With r2SCAN + T-matrix and Boltzmann transport, we obtain for C on Mg's site in MgO (Fm-3m) (charge -2, 2 unpaired electrons, C relaxed off the site, like an interstitial beside a vacancy, no free-carrier scattering, 1e20 defects/cm³) (remark: this method missed its lab check on dopants that give free carriers; the defect's scattering is probably a little low; leaves out scattering by the defect's spin or reorientation) a k_L (T = 200 K) of 42.1 W/m-K, a k_L (T = 400 K) of 25.9 W/m-K and a k_L (T = 600 K) of 18.3 W/m-K.

With LAK on r2SCAN geometries, we obtain for a Zn atom (bonded to 4 O; to 5 O without the defect; 2.21 Å from the defect) at an O vacancy (charge 0; the missing O was bonded to 2 Ga and 2 Zn; nearest metals Zn at 1.6 Å, Ga at 1.6 Å, Zn at 2.2 Å, Ga at 2.3 Å and Ga at 3.2 Å) in amorphous Ga-Zn-O with Ga:Zn = 5:1 (remark: such values missed their lab check; a learned potential made the glass) a ⁶⁷Zn quadrupolar coupling constant C_Q of 14.0 MHz.

With DD-r2SCAN, we obtain for a nitrogen–carbon defect pair (Nᵢ–C_Si) in Si-I (charge-state-specific ground-state geometry) an algebraically smallest eigenvalue of P_ij, the elastic dipole tensor, in the -1 charge state with E_F at the valence-band edge (positive if the crystal expands) of -15.5 eV, a middle eigenvalue of the elastic dipole tensor, charge state -1, E_F at the valence band maximum (positive for lattice expansion) of -14.9 eV and a P_1 in the -1 charge state for E_F = E_v (elastic dipole principal values ordered P_1 ≥ P_2 ≥ P_3, positive for dilatation of the crystal) of 2.9 eV.

With ωB97X-D3(BJ), we obtain for gaseous Ti(OMe)2⁺ (doublet, cation of: dimethoxotitanium) a central atom–ligand distance d(Ti–O) of 1.744 Å and an angle O-Ti-O of 136 degrees.

Calculations on an O vacancy holding one H in amorphous InGaZnO4 (cooled at 270 K/ps) (charge -1, with H bonded to Ga at 1.59 Å, and 2.49 Å from the nearest O) with DFT (r2SCAN) (remark: a learned potential made the glass; this method's wavenumbers just missed their lab check) yield a highest harmonic wavenumber of H of 1786 1/cm and a Bader charge of H of -0.41 e.

Calculations on an antimony-for-boron substitution in zinc-blende BN (charge state +1, 1 unpaired electron) with PBEsol (partly with r2SCAN force constants) + T-matrix (remark: not checked against measurements; the defect's scattering is probably a little low; a weak resonance can come from the cell's size; leaves out scattering by the defect's spin or reorientation; from a small supercell, whose images affect the defect strongly) yield a frequency of resonant phonon scattering of 3.6 THz.

With LDA on r2SCAN+rVV10 geometries, we obtain for a (101̄0) slab in vacuum with 4 cation layers cleaved from bulk wurtzite GaN (space group P6_3mc) (uncovered surfaces) (remark: not checked against measurements) a surface energy per unit area (mean of both faces) of 1.91 J m⁻², an excess energy over wurtzite bulk (P63mc) of 492.9 meV per cation and a magnitude of the vacuum-level step across the film of 0.00 eV.

Calculations on the bcc Ta(110) / C54 TiSi2(001) junction (listed from the bottom up, matched at 10:4 surface cells, strained by up to 0.9%, each crystal's close-packed rows turned from the last one's by 4°, with a the shortest axis and c the longest) with DFT (PBEsol) (remark: the same calculation in r2SCAN missed its lab check; an idealized interface) yield a W_ad (TiSi₂ on Ta) of 4.34 J m⁻².

With DFT (LDA), we obtain for Cr-doped wurtzite AlN with Cr on 50% of cation sites (σ = 0, single SQS configuration, Al₂₄Cr₂₄N₄₈) (remark: not checked against measurements; an electronic state is unsure) a lattice constant a of 3.111 Å and a c-axis lattice parameter of 4.809 Å.

With detailed balance with unit sticking on rev-vdW-DF2, we obtain for SiBr2I2 adsorbed on Si-terminated Mo3Si(110) (remark: this method missed its lab check on binding energies) a log10 of the desorption rate constant in s⁻¹ at 200 °C of -6.5, a log10 of the desorption rate constant in s⁻¹ at 300 °C of -2.4 and a log10 of the desorption rate constant in s⁻¹ at 400 °C of 0.5.

With DFT (r2SCAN), we obtain for H interstitial in amorphous In-Ga-O (In:Ga = 1:2) (charge state q = +1, hydroxyl with r(O–Ga) = 1.90, 2.15 Å, r(O–In) = 2.59 Å and r(H···O) = 1.7 Å to the next O) (remark: a learned potential made the glass; this method's wavenumbers just missed their lab check) a harmonic vibrational frequency of the O-H stretch of 3292 1/cm, an O–H distance of 0.986 Å and a Bader charge of H of 0.62 e.

With PBE0-D3(BJ), we obtain for the gas-phase reaction Zr(N(CH3)2)4 → Zr(CH3NCH2)(N(CH3)2)2 + HN(CH3)2 (remark: the same calculation in ωB97M-V missed its lab check on main-group barriers; the saddle lies below the separated products) a ΔH‡(298 K), single step of 135.0 kJ/mol and an activation entropy at 298 K and 1 bar (one step) of -23 J/(mol K).

With r2SCAN+rVV10, we obtain for a C atom (in C4O4W; bonded to O and W; one of 3 alike) of reacted W(CO)6 (split into C4O4W (on Al and Ru) and 2 × CO (on Ru)) on bare RuAl (110) substrate (surface coverage 1.00 nm⁻²) (remark: other products may be lower) a r(C-O) of 1.19 Å, a r(C-W) of 1.90 Å and a height h above the top non-H atom of the adsorbate-free slab of 2.4 Å.

Calculations on the (001) facet of RhSi (Pnma, no. 62) (outer planes as cut: Rh/Si/Si/Rh at depths of 0.0/0.9/1.7/2.6 Å, axes: 5.6 × 3.1 × 6.4 Å) with rev-vdW-DF2 (remark: not checked against measurements) yield a surface energy per unit area of 2.72 J m⁻².

Calculations on an aluminum-for-hafnium substitution in polar orthorhombic HfO₂ (Pca2₁, no. 29) (charge 0, spin 1/2, about C1 symmetry, nucleus: O with 3 Hf at 2.01 to 2.22 Å, 2.67 Å from the atom with the most spin) with r2SCAN on HSE06 geometries (remark: a lower, rearranged state exists; the electron may be partly the host's own; in a test radical the isotropic part was over 25% off the all-electron value) yield a ¹⁷O hyperfine coupling (A_xx + A_yy + A_zz)/3 of -13.7 MHz and a ¹⁷O dipolar hyperfine coupling T (A∥ = a_iso + 2T) of -11.7 MHz.

Calculations on the band of the umbrella of SiH3 bonded to O (one mode per cell) at the reacting site after the step O-H* + SiH3(NiPr2) → O-SiH3* + HNiPr2 on amorphous SiO₂ slab bearing 4.1 OH per square nanometer of surface (in-plane cell area of 1.5 nm²) with r2SCAN+rVV10 (remark: such values missed their lab check in r2SCAN+rVV10; one small patch, and a learned potential made the glass; the product may have lower forms) yield a wave number (harmonic) of 983 1/cm.

With PBE0-D3(BJ)//ωB97X-D3(BJ), we obtain for the gas-phase dissociation Rh(allyl)(CO)2 → Rh(allyl)(CO) + CO (remark: not checked against measurements) a bond dissociation energy (BDE) at 0 K of 2.02 eV.

With PBE0-D3(BJ)/SMD//B3LYP-D4 with no outer waters, we obtain for the aqueous conversion of [Cu(H2P2O7)(H2O)5] (octahedral, doublet, ligand bound by 1 phosphoryl O, protonated at phosphoryl O ×2) to [Cu(H2P2O7)(H2O)4] (square pyramidal, doublet, ligand bound by 1 phosphoryl O, protonated at phosphoryl O ×2) (balanced by liquid water; ligand, in any protonation state: pyrophosphate) (remark: not checked against measurements) a standard free energy change ΔG° at 25 °C of -2.8 kJ/mol.

With PBEsol ΔSCF on r2SCAN+rVV10 geometries, we obtain for a C atom (in C2H5; bonded to 3 H and C, and to Ti of the surface) of reacted GaEt3 (split into C4H10Ga (on Si and Ti) and C2H5 (on Si and Ti)) on pristine C54 TiSi₂(001) (surface coverage 0.64 nm⁻²) (remark: not checked against measurements; the thin slab distorts; the surface is metastable, as it has a lower form; other products may be lower) a C 1s core-level shift vs. C bonded to 3 H and C in gaseous TEGa (adsorbate-free surface work function added) of -1.23 eV.

With DLPNO-CCSD(T)/CBS//B3LYP-D4 plus ωB97M-V/SMD solvation, we obtain for the conversion of Zn(OH)(OIn(OH)₂(H₂O))(H₂O)₂ into InCl(OH)₂(H₂O) and Zn(OH)₂(H₂O)₂ by reaction with HCl in water (1 M undissociated species in pure water, implicit solvent only) (remark: checked against only a few measurements) a ΔG at 25 °C of -34.2 kJ/mol.

With HSE06 on r2SCAN geometries, we obtain for an O atom (bonded to 2 In and 1 Zn; 3.61 Å from the defect) at an O vacancy (charge +2; the missing O was bonded to 1 Ga and 2 Zn; nearest metals Zn at 1.9 Å, Zn at 2.1 Å, Ga at 2.6 Å, Ga at 3.1 Å and Zn at 3.2 Å) in amorphous indium gallium zinc oxide with an atomic ratio of In:Ga:Zn = 1:1:2 (remark: such values missed their lab check; a learned potential made the glass) a C_Q(¹⁷O) of 5.41 MHz.

With ωB97M-V//ωB97X-D3(BJ), we obtain for the gas-phase dissociation SiCl2(OMe)⁺ → SiCl2⁺ + OCH3 (remark: not checked against measurements) a D(0 K) of 5.32 eV.

With HSE06 on r2SCAN geometries, we obtain for the P-4m2 phase of Si₃Ge in which aluminum substitutes for 4.17% of the silicon atoms (1.5×10²¹ dopants per cm³) (ordered alloy, periodic array of neutral dopants, site beside 2 Si and 2 Ge, at the undoped r2SCAN lattice, site symmetry mm2, no spin-orbit coupling) (remark: not checked against measurements) a theoretical E_C − E_V of the undoped host of 0.905 eV.

With RPBE//rev-vdW-DF2, we obtain for the reaction CH3OH* → CH2OH* + H* on Ni(111) (remark: not checked against measurements) a surface reaction energy ΔE, each adsorbate in its own cell of 0.42 eV.

With B3LYP-D4/C-PCM, we obtain for the aqueous cleavage of the Si-Si bond of SiH(GeH3)(SiH3)-SiH3 (a cluster model of SiGe) by HF (3 further explicit waters, etchant at 1 mol/L, associative path) (remark: this method missed its lab check) a Gibbs free energy rise ΔG (25 °C, between the two barrier-defining points of ωB97M-V) of 136.6 kJ/mol.

With DFT (r2SCAN), we obtain for oxygen vacancy in amorphous indium–gallium oxide (In:Ga atomic ratio 3:1) (180-atom model no. 6) (remark: a learned potential made the glass; not checked against measurements; corrected for the glass's own relaxation) a percolation threshold energy for long-range hopping above the most stable site, charge state +2 of 1.25 eV.

Calculations on a threefold-coordinated Ge atom with one dangling bond and three Ge neighbours, near the interface between SiO₂ and Ge(001) (0.7 Å into the Ge from interface 1, total charge 0, reaction: Ge• + HF → Ge-F + H) with LC-ωPBE (remark: one path at one site in one model; the released atom ends up bonded, not free; an end point may not be fully relaxed; not checked against measurements) yield a forward energy barrier of 1.90 eV, an activation energy for the reverse reaction, E_a,r of 1.50 eV and a reaction energy, ΔE of 0.40 eV.

With rev-vdW-DF2//r2SCAN+rVV10, we obtain for the reaction [C5H14NSi]* + HfCp(NMe2)3 → NMe2* + [C5H14NSi]Hf(C5H5)(NMe2)2* (HfCp(NMe2)3 = (cyclopentadienyl)tris(dimethylamido)hafnium) at a full inhibitor layer of (dimethylamino)trimethylsilane (bound by SiMe3(NMe2) → SiC5H14N* + ½ H2; 1.9 per nm²) on bare Ru(0001) (1.57 nm² cell) (remark: not checked against measurements; from a constrained structure, not a true saddle) an apparent activation energy relative to the separated reactants of 2.70 eV and a ΔE‡ (from the adsorbed state) of 2.77 eV.

With rev-vdW-DF2//r2SCAN+rVV10, we obtain for the etch step O2(g) → O (on 1 Ir) + O (on 3 Ir) (O2 breaking its O-O bond) on bare Ir(111) (1.02 nm² cell) (remark: not checked against measurements) a ΔE‡ relative to the adsorbed state of 0.10 eV and an E_TS relative to the separated reactants of -1.33 eV.

Calculations on Ruddlesden-Popper Sr3Ti2O7 ((001) film clamped to the lattice of SrVO3, space group Ccce, the ideal Ruddlesden-Popper cell's axes a ≤ b) with r2SCAN+rVV10 (remark: not checked against measurements) yield an a of 3.818 Å, a cell length b of 3.818 Å, a c-axis lattice constant of 20.572 Å, a volume per formula unit of 149.97 Å3 and a ⟨B–X–B⟩ angle (B = octahedral cation, X = bridging anion) of 175.5 degrees.

With DFT (r2SCAN), we obtain for an O atom (bonded to 2 Ga and 1 Zn; 3.02 Å from the defect) at an O vacancy holding one H (charge +1; as H on metal; the missing O was bonded to 3 Ga; nearest metals Ga at 1.9 Å, Ga at 2.4 Å, Ga at 2.6 Å, Ga at 3.0 Å and Zn at 3.3 Å) in amorphous Ga-Zn-O with Ga:Zn = 2:1 (remark: not checked against measurements; a learned potential made the glass; includes a lasting rearrangement of the glass; without the cell's charged background, about 0.2 eV higher per unit of positive charge; with the core hole its sign may differ) an initial-state chemical shift of the O 1s binding energy from its mean in the defect-free film of -0.55 eV and an initial-state oxygen 1s core-electron binding energy minus that of the same atom without the defect of 0.00 eV.

Calculations on a vacancy of Ga next to interstitial H in zinc-blende GaAs (F-43m) (charge 0, spin 1, about Cs symmetry, nucleus: As with 3 Ga at 2.44 to 2.46 Å, with the most spin, mean of 2 alike) with hybrid DFT (HSE06) (remark: the ground state is unsure; the isotropic part lacks core polarization; in a test radical the isotropic part was over 25% off the all-electron value) yield a smallest-magnitude principal value of the ⁷⁵As hyperfine tensor of 80.4 MHz, a ⁷⁵As hyperfine principal component A_2 (ordered by magnitude) of 84.5 MHz and an arsenic-75 hyperfine tensor eigenvalue with the largest absolute value of 307 MHz.